According to r2SCAN+rVV10, the aminated (001) surface of monoclinic HfO<sub>2</sub>, bearing bridging NH<sub>2</sub> and OH at 3.8 and 3.8 nm⁻², respectively, after adsorbing 7.6 HCl per nm² (periodic surface cell, 1.05 nm² in area) (remark: a rebuilt layer, which a real surface needn't reach; from a provisional projection; the starting surface has a lower form) has a mean Cl-Hf ICOHP (added Cl bonded to 1 Hf) of -2.34 eV and a mean Cl-Hf bond order ICOBI (added Cl bonded to 1 Hf) of 0.36.